First-principles data

Q: What does revTPSS give for GeCSi6 (space group Pm, #6) (remark: doubtful: it includes the strain energy of another functional's geometry)?
A: The excess enthalpy over a mechanical mixture of P2/m GeSi3 and P2/m CSi3 is 14.26 meV per atom.